monoclinic As2Se3(010) on tetragonal CdZnTe2(112) [zincblende (110)] by r2SCAN+rVV10 => work of separation per unit area 0.27 J m-2, shortest interatomic distance across the interface 2.92 Å, interface dipole barrier -0.32 eV
W(110) bonded to Re-terminated ReB2(0001) by r2SCAN+rVV10 (remark: this method failed its lab check) => interface separation energy 6.73 J m-2, interfacial work of adhesion (bounded above by 2γ of the metal) 6.73 J m-2, equilibrium wetting angle θ_eq 44 °